HfCu2In in Fm-3m, no. 225 by WC -> density of states N(E) averaged over approximately EF ± 0.2 eV 0.325 states/eV per atom, average vF 7.291 10⁵ m/s
KH2NiPO5 in Pmn21, no. 31, (100) surface, 8.3 Å thick film by HSE06 hybrid DFT -> vertical distance between the film's topmost and bottommost nuclei 7.761 Å, shortest interatomic distance 0.971 Å
MgZn3SeTe3 in R3m, no. 160, arsenic-for-selenium substitution, 1/4 substitution by HSE06 hybrid DFT -> calculated largest energy gap near the Fermi level 2.266 eV, calculated HOMO-LUMO gap 0.000 eV
Sr2NbO4 in I4/mmm, no. 139, neutral argon interstitial, supercell size: 35 atoms, reference: pure elements by r2SCAN meta-GGA -> energy of formation 2.68 eV
Sc2NbSi2 in P4/mbm by SevenNet-l3i5 (machine-learned potential) -> polycrystalline shear modulus in the Voigt-Reuss-Hill approximation 59.57 GPa, polycrystalline Young's modulus (Hill) 154.2 GPa, elastic modulus C11 224.0 GPa, elastic modulus C12 107.0 GPa, elastic modulus C13 85.71 GPa, elastic modulus C33 149.8 GPa
ZrCl2I2 in C2/c, no. 15 by HSE06+D3 -> nearest-neighbor distance averaged over Cl atoms 2.322 Å
V3Ru in Cmcm, no. 63, (001) surface, 8.4 Å thick film by HSE03 -> density of states N(E) averaged over approximately EF ± 0.2 eV 0.827 states/eV per atom
In2Ga5AlP8 in P3m1, neutral P vacancy (site 6 of 8), 48-atom cell by HSE06 hybrid DFT (remark: doubtful) -> total spin magnetic moment of the cell 1 Bohr magnetons
TiV2 in Fd-3m, W substituting for Ti, 1 in 8 by r2SCAN meta-GGA -> ΔE_sub -0.75 eV
Cs2PbZn2S4 in C2/m, no. 12, chlorine-for-sulfur substitution (3-fold site), 1/12 substitution by r2SCAN meta-GGA -> a-axis lattice constant 16.74 Å, length of lattice vector b 4.075 Å, unit cell dimension c 8.064 Å, mean dopant-site bond length (CN = 3) 2.771 Å, per-atom volume change ΔV/V0 2.645 %
PtNi3O6 in R3, no. 146, gold-for-nickel substitution (site 3 of 3), 1/12 substitution by GGA-PBEsol -> ΔE_sub 3.45 eV
Sn3S5Se, Bi substituting for S (site 2 of 2) in a sheet, 1 in 20 by GGA-PBEsol -> calculated largest energy gap near the Fermi level 0.431 eV, calculated HOMO-LUMO gap 0.000 eV
Sc4PS4 in I4/m, (110) surface, 11.5 Å film by HSEsol -> density of states N(E) averaged over approximately EF ± 0.2 eV 0.212 states/eV per atom
CaNi4Si2 in P42/mnm, no. 136 by GGA-PBEsol -> elastic modulus C33 237.4 GPa, elastic modulus C44 95.29 GPa, ν_VRH 0.299, vL (polycrystal) 6.431 km/s, S-wave velocity of the polycrystalline material 3.442 km/s, elastic-constant Debye temperature TD 486.4 K
MgPt2Al in I4/mmm, no. 139 by GGA-PBEsol (remark: without LO-TO splitting) -> highest Γ-point phonon frequency 351 cm-1
Cd2GeSe4 in I-42m, no. 121 by GGA-PBEsol -> wavenumber of the lowest-lying optical phonon at the Brillouin zone centre (negative if imaginary) 51.82 cm-1